With GW (G₀W₀@PBE), we obtain for zinc-blende SiGe (ε_[111] = +1%, uniaxial) a calculated smallest direct gap of 2.337 eV. Calculations on hcp Hf with PBEsol yield a lowest optical phonon at the zone centre (negative if imaginary) of 78.43 cm⁻¹.